First-principles data

SnTi5 (Cmmm, #65) / r2SCAN+SOC / calculated band gap: 0.00 eV